First-principles data

compound	space group	system	theory	remark	energy of substitution [eV]
MnFe2Si	Fm-3m, cubic	Mn-site Lu, site fraction 1/8	MS-PBEl	doubtful: it includes the strain energy of another functional's geometry	0.28
Ta3Mo5C4N4	Cm, monoclinic	C-site B (site 3 of 3), site fraction 1/8	HSE06 hybrid DFT	-	0.50
ZrCu4Al	F-43m, cubic	Al-site Si, site fraction 1/4	SCAN+rVV10	doubtful: it includes the strain energy of another functional's geometry	1.24
Ta3MoN4	P2/m, monoclinic	N-site As (next to 1 Mo and 5 Ta), site fraction 1/16	MS-PBEl	doubtful: it includes the strain energy of another functional's geometry	4.34
Mg2HfIn	P4/mmm	W substituting for Hf, 1 in 8	GGA-PBEsol	-	2.12
CaNiGa6	P4/mmm, tetragonal	Ga-site Zn (5-fold site), site fraction 1/24	r²SCAN+rVV10	doubtful: it includes the strain energy of another functional's geometry	0.08
beta-MoSi2	P6222	C substituting for Si, 1 in 18	r2SCAN meta-GGA	-	3.80
chalcopyrite-type zinc silicon phosphide	-	Si-site Pt, site fraction 1/10	WC	doubtful: it includes the strain energy of another functional's geometry	1.69
Pt4S2Se3Te3	-	Br substituting for Te (site 1 of 3) in a sheet, 1 in 6	PET-OMAD-S (machine-learned potential)	doubtful: it includes the strain energy of another functional's geometry	0.31
Sn2GeSi2	P1, triclinic	Si-site Al (site 2 of 4), site fraction 1/12	HSE06 hybrid DFT	doubtful: it includes the strain energy of another functional's geometry	0.55
GaB2P3	Cm, monoclinic	P-site S (site 2 of 6), site fraction 1/12	r2SCAN meta-GGA	-	1.31
In2AlN3	P63mc	Ge substituting for Al, 1 in 8	PBEsol+D3	doubtful: it includes the strain energy of another functional's geometry	2.81
orthorhombic yttrium indium oxide	-	In-site Ga, site fraction 1/8	r²SCAN+D3(BJ)	-	-0.60
Zr6PtPd	Pm-3, cubic	Zr-site Na, site fraction 1/24	HSE06 hybrid DFT	-	2.46
Ca5Zn3	Fmmm, orthorhombic	Zn-site Ni (8-fold site), site fraction 1/12	HSE06 hybrid DFT	doubtful: it includes the strain energy of another functional's geometry	0.74
IrAsTe	P213, cubic	As-site Se, site fraction 1/8	r2SCAN meta-GGA	-	0.90
CsZn2BO3Cl2	R32, rhombohedral	O-site N, site fraction 1/12	SevenNet-l3i5+D3(BJ) (machine-learned potential)	-	4.51
Zr5Ru	C2/m, monoclinic	Zr-site Ti (13-fold site), site fraction 1/30	HSE06 hybrid DFT	-	0.30
LN-type zinc metatitanate	-	Ti-site Zr, site fraction 1/8	r²SCAN+rVV10	-	-0.68
Mo3VS6Se2	Imm2	Te substituting for Se, 1 in 4	DFT-LDA	doubtful: it includes the strain energy of another functional's geometry	0.83
Zr5Ge3N	P63/mcm, hexagonal	N-site B, site fraction 1/4	SG4	doubtful: it includes the strain energy of another functional's geometry	2.75
Zr3Ru4Ga	R-3m, rhombohedral	Ga-site Sn, site fraction 1/4	MACE-MPA-0 (machine-learned potential)	-	0.20
La3NOS2	C2/m	Br substituting for S (6-fold site), 1 in 8	r2SCAN meta-GGA	-	1.04
Ta2SnO6	C2/c	Cr substituting for Ta, 1 in 8	r²SCAN+rVV10	doubtful: it includes the strain energy of another functional's geometry	4.91